{"formula": "the gas-phase reaction P(vinyl)3 → PH(vinyl)2 + C2H2", "xc": "PBE0-D3(BJ)", "remark": "not checked against measurements", "reaction enthalpy at 298 K [kJ/mol]": 188.0, "reaction entropy at 298 K and 1 bar [J/(mol K)]": 155}
{"formula": "gas-phase reaction Ta(NEt2)5 + HF → TaF(NEt2)4 + HNEt2", "xc": "PBE0-D3(BJ)", "remark": "not checked against measurements", "reaction enthalpy at 298 K [kJ/mol]": -119.2, "reaction entropy at 298 K and 1 bar [J/(mol K)]": 69}
{"formula": "gas-phase reaction AlBr2I → AlBrI + Br", "xc": "ωB97M(2)//PBE0-D3(BJ)", "remark": "not checked against measurements", "reaction enthalpy at 298 K [kJ/mol]": 404.4}
{"formula": "gas-phase reaction Mo(NEtMe)5 → Mo(NHMe)(NEtMe)4 + C2H4", "xc": "ωB97M-V//PBE0-D3(BJ)", "remark": "not checked against measurements", "reaction enthalpy at 298 K [kJ/mol]": 65.2, "Gibbs energy of reaction at 298 K and 1 bar [kJ/mol]": 18, "Gibbs energy of reaction at 500 K and 1 bar [kJ/mol]": -16, "Gibbs energy of reaction at 700 K and 1 bar [kJ/mol]": -49}
{"formula": "gas-phase reaction AlH2(Me-amd) → AlH(Me-amd) + H", "case": "Me-amd: N,N'-dimethylacetamidinate", "xc": "ωB97M-V//PBE0-D3(BJ)", "remark": "not checked against measurements", "reaction enthalpy at 298 K [kJ/mol]": 375.3}
{"formula": "gas-phase reaction BiH2(OMe) → BiH + MeOH", "xc": "CCSD(T)//PBE0-D3(BJ)", "remark": "not checked against measurements; spin-orbit coupling is treated only roughly", "reaction enthalpy at 298 K [kJ/mol]": -0.7}
{"formula": "the gas-phase reaction ZnCl(NMe2) → ZnHCl + MeN=CH2", "xc": "r²SCAN-D4//PBE0-D3(BJ)", "remark": "not checked against measurements", "reaction enthalpy at 298 K [kJ/mol]": 90.0}
{"formula": "gas-phase reaction SiBr3I → SiBr3 + I", "xc": "r²SCAN+rVV10//PBE0-D3(BJ)", "reaction enthalpy at 298 K [kJ/mol]": 272.0}
{"formula": "formation of TaI4 and HI from TaI5 and a free H atom via gas-phase abstraction", "xc": "r²SCAN-D4//ωB97X-D3(BJ)", "remark": "the same calculation in ωB97M-V missed its lab check on transition metals' reaction enthalpies; strong spin-orbit coupling is left out", "reaction enthalpy at 298 K [kJ/mol]": -113.1}
{"formula": "gas-phase reaction SeH(NHMe) → Se + MeNH2", "xc": "ωB97M(2)//PBE0-D3(BJ)", "remark": "not checked against measurements", "reaction enthalpy at 298 K [kJ/mol]": 122.8}
{"formula": "gas-phase silylation reaction ZnCl2 + SiH4 → Zn(SiH3)Cl + HCl", "xc": "ωB97M-V//ωB97X-D3(BJ)", "remark": "not checked against measurements", "reaction enthalpy at 298 K [kJ/mol]": 83.9, "Gibbs energy of reaction at 100 °C and 1 bar [kJ/mol]": 77.7, "Gibbs energy of reaction at 200 °C and 1 bar [kJ/mol]": 76.0, "Gibbs energy of reaction at 300 °C and 1 bar [kJ/mol]": 74.2, "Gibbs energy of reaction at 400 °C and 1 bar [kJ/mol]": 72.3}
{"formula": "gas-phase reaction NbO(NMe2)3 → Nb(O)H(NMe2)2 + MeN=CH2", "xc": "ωB97M-V//PBE0-D3(BJ)", "remark": "not checked against measurements", "reaction enthalpy at 298 K [kJ/mol]": 179.6, "Gibbs energy of reaction at 298 K and 1 bar [kJ/mol]": 127, "Gibbs energy of reaction at 500 K and 1 bar [kJ/mol]": 89, "Gibbs energy of reaction at 700 K and 1 bar [kJ/mol]": 52}
{"formula": "gas-phase reaction GaH2(OiPr) → GaH2(OH) + propene", "xc": "ωB97M-V//PBE0-D3(BJ)", "remark": "not checked against measurements", "reaction enthalpy at 298 K [kJ/mol]": 58.3, "Gibbs energy of reaction at 298 K and 1 bar [kJ/mol]": 8, "Gibbs energy of reaction at 500 K and 1 bar [kJ/mol]": -27, "Gibbs energy of reaction at 700 K and 1 bar [kJ/mol]": -62}
{"formula": "formation of W(OH)Cl5 from WOCl4 and HCl via gas-phase addition", "xc": "PW6B95-D3(BJ)//ωB97X-D3(BJ)", "remark": "not checked against measurements", "reaction enthalpy at 298 K [kJ/mol]": 26.0}
{"formula": "gas-phase reaction GeH3(NiPr2) → GeH3(NHiPr) + propene", "xc": "r²SCAN-D4//PBE0-D3(BJ)", "remark": "not checked against measurements", "reaction enthalpy at 298 K [kJ/mol]": 60.8}
{"formula": "gas-phase reaction Mg(OiPr)2 → Mg(OH)(OiPr) + propene", "xc": "ωB97M-V//PBE0-D3(BJ)", "remark": "not checked against measurements", "reaction enthalpy at 298 K [kJ/mol]": 56.8, "Gibbs energy of reaction at 298 K and 1 bar [kJ/mol]": 2, "Gibbs energy of reaction at 500 K and 1 bar [kJ/mol]": -37, "Gibbs energy of reaction at 700 K and 1 bar [kJ/mol]": -77}
{"formula": "formation of Rh(PF3)2 and HCl from RhCl(PF3)2 and a free H atom via gas-phase abstraction", "xc": "PW6B95-D3(BJ)//ωB97X-D3(BJ)", "remark": "the same calculation in ωB97M-V missed its lab check on transition metals' reaction enthalpies", "reaction enthalpy at 298 K [kJ/mol]": -78.1}
{"formula": "gas-phase silylation reaction Nb(N(CH3)2)5 + SiH4 → Nb(N(CH3)2)4(SiH3) + HN(CH3)2", "xc": "r²SCAN-D4//ωB97X-D3(BJ)", "remark": "not checked against measurements", "reaction enthalpy at 298 K [kJ/mol]": 55.6}
{"formula": "gas-phase reaction GeCl3(OMe) → GeHCl3 + HCHO", "xc": "ωB97M-V//PBE0-D3(BJ)", "remark": "not checked against measurements", "reaction enthalpy at 298 K [kJ/mol]": 120.8, "Gibbs energy of reaction at 298 K and 1 bar [kJ/mol]": 76, "Gibbs energy of reaction at 500 K and 1 bar [kJ/mol]": 45, "Gibbs energy of reaction at 700 K and 1 bar [kJ/mol]": 14}
{"formula": "the gas-phase ligand exchange Mo(CH2CHCH2)Cp(CO)2 + BH3 → MoHCp(CO)2 + BH2CH2CHCH2", "xc": "r²SCAN-D4//ωB97X-D3(BJ)", "remark": "not checked against measurements", "reaction enthalpy at 298 K [kJ/mol]": 126.1}
{"formula": "the gas-phase insertion SiH2I2 + SiCl2 → SiHCl2SiHI2", "xc": "ωB97M-V//ωB97X-D3(BJ)", "reaction enthalpy at 298 K [kJ/mol]": -131.0, "Gibbs energy of reaction at 100 °C and 1 bar [kJ/mol]": -67.5, "Gibbs energy of reaction at 200 °C and 1 bar [kJ/mol]": -49.4, "Gibbs energy of reaction at 300 °C and 1 bar [kJ/mol]": -31.3, "Gibbs energy of reaction at 400 °C and 1 bar [kJ/mol]": -13.2}
{"formula": "the gas-phase insertion MoO2Br2 + SiH2 → MoO2(SiH2Br)Br", "xc": "PW6B95-D3(BJ)//ωB97X-D3(BJ)", "remark": "the same calculation in ωB97M-V missed its lab check on transition metals' reaction enthalpies; a species has a lower, rearranged form", "reaction enthalpy at 298 K [kJ/mol]": -202.5}
{"formula": "bimolecular gas-phase exchange TaI5 + Al(C2H5)3 → Ta(C2H5)I4 + Al(C2H5)2I", "xc": "ωB97M-V//ωB97X-D3(BJ)", "remark": "not checked against measurements", "reaction enthalpy at 298 K [kJ/mol]": -58.1, "Gibbs energy of reaction at 100 °C and 1 bar [kJ/mol]": -62.5, "Gibbs energy of reaction at 200 °C and 1 bar [kJ/mol]": -64.2, "Gibbs energy of reaction at 300 °C and 1 bar [kJ/mol]": -65.9, "Gibbs energy of reaction at 400 °C and 1 bar [kJ/mol]": -67.7}
{"formula": "gas-phase reaction IrO2 → Ir + O2", "xc": "rev-vdW-DF2//PBE0-D3(BJ)", "remark": "not checked against measurements; spin-orbit coupling is treated only roughly", "reaction enthalpy at 298 K [kJ/mol]": 539.4}
{"formula": "gas-phase reaction PdCp(allyl) + NH3 → Pd(allyl)(NH2) + CpH", "xc": "CCSD(T)//PBE0-D3(BJ)", "remark": "not checked against measurements", "reaction enthalpy at 298 K [kJ/mol]": 136.0}
{"formula": "the gas-phase reaction AlBr3 + H2O → AlBr2(OH) + HBr", "xc": "ωB97M(2)//PBE0-D3(BJ)", "remark": "not checked against measurements", "reaction enthalpy at 298 K [kJ/mol]": 17.1}
{"formula": "gas-phase reaction Al(CH3)3 + Si(OCH3)(OSiH3)3 → Al(CH3O)(CH3)2 + Si(CH3)(OSiH3)3", "case": "second reactant: a molecular model of a methoxy group; surface modeled: silica", "xc": "r²SCAN-D4//ωB97X-D3(BJ)", "remark": "not checked against measurements", "reaction enthalpy at 298 K [kJ/mol]": -35.5}
{"formula": "the gas-phase protolysis TaBr5 + HI → TaBr4I + HBr", "xc": "r²SCAN-D4//ωB97X-D3(BJ)", "remark": "the same calculation in ωB97M-V missed its lab check on transition metals' reaction enthalpies", "reaction enthalpy at 298 K [kJ/mol]": 12.8}
{"formula": "the gas-phase reaction AlH(CH3)Cl → AlCl + CH4", "xc": "CCSD(T)//PBE0-D3(BJ)", "remark": "not checked against measurements", "reaction enthalpy at 298 K [kJ/mol]": 57.5}
{"formula": "gas-phase reaction cyclo[CH(CH3)CH2CH2CH2CH2] → cyclo[C(CH3)CH2CH2CH2CH2] + H", "xc": "PBE0-D3(BJ)", "remark": "not checked against measurements", "reaction enthalpy at 298 K [kJ/mol]": 372.6, "reaction entropy at 298 K and 1 bar [J/(mol K)]": 131}
{"formula": "gas-phase reaction Sn(NEtMe)2 → Sn(NHMe)(NEtMe) + C2H4", "xc": "CCSD(T)//PBE0-D3(BJ)", "remark": "not checked against measurements", "reaction enthalpy at 298 K [kJ/mol]": 69.8}
{"formula": "the gas-phase reaction SeH(NiPr2) → SeH2 + iPrN=CMe2", "xc": "ωB97M-V//PBE0-D3(BJ)", "remark": "not checked against measurements", "reaction enthalpy at 298 K [kJ/mol]": -11.5, "Gibbs energy of reaction at 298 K and 1 bar [kJ/mol]": -64, "Gibbs energy of reaction at 500 K and 1 bar [kJ/mol]": -100, "Gibbs energy of reaction at 700 K and 1 bar [kJ/mol]": -135}